Simulation summary

At the DFT (PBEsol) level, Y3FeGa5 [P-62m, hexagonal] shows a ρ of 6.617 g/cm³, a mean nearest-neighbor separation of 2.687 Å, a cell length a of 6.831 Å, a length of lattice vector c of 4.168 Å and an average Ga-site bond length (first coordination sphere) of 2.915 Å. At the r2SCAN+rVV10 level, Zn2HgP6F6 [C2/m] shows a ρ of 4.402 g/cm³, a mean nearest-neighbor separation of 2.153 Å, a cell length a of 5.691 Å, a lattice parameter b of 9.858 Å, a length of lattice vector c of 8.694 Å and a β (conventional cell) of 102.5 °. According to DFT (r2SCAN), PdNiIn4 [P4/mmm, tetragonal] has a ρ of 8.361 g/cm³, a mean nearest-neighbor separation of 2.697 Å, a cell length a of 4.435 Å, a length of lattice vector c of 6.305 Å and a mean Ni-site bond distance (CN = 8) of 2.685 Å. At the DFT (r2SCAN) level, NbCoCu4 [F-43m] (-1.5% biaxial strain in the (001) plane) shows a ρ of 9.322 g/cm³, a mean nearest-neighbor separation of 2.440 Å, a smallest first-neighbour distance of niobium of 2.727 Å, a longest center-to-vertex distance in the Nb coordination polyhedron of 2.864 Å and an out-of-plane strain normal to (001) of 1.308 %. At the DFT (PBEsol) level, Cd7Cu [Cmmm, orthorhombic] shows a ρ of 8.912 g/cm³, a mean nearest-neighbor separation of 2.790 Å, a cell length a of 7.685 Å, a lattice parameter b of 14.29 Å, a length of lattice vector c of 2.886 Å and a mean Cd-site bond distance (CN = 12) of 3.079 Å. According to DFT (PBEsol), Nd2FeCrO6 [P4/mmm, tetragonal] has a ρ of 7.564 g/cm³, a mean nearest-neighbor separation of 2.040 Å, a cell length a of 3.764 Å, a length of lattice vector c of 7.630 Å and a mean Cr-site bond distance (CN = 6) of 1.888 Å. At the DFT (PBEsol) level, Cd5SnS5Se [P3m1, trigonal] shows a ρ of 6.126 g/cm³, a mean nearest-neighbor separation of 2.722 Å, a cell length a of 3.887 Å, a length of lattice vector c of 19.06 Å and a mean Cd-site bond distance (CN = 6) of 2.730 Å. At the DFT (PBEsol) level, UCo4In [F-43m, cubic] shows a ρ of 12.11 g/cm³, a mean nearest-neighbor separation of 2.546 Å, a cell length a of 6.860 Å and a mean In-site bond distance (CN = 16) of 2.874 Å.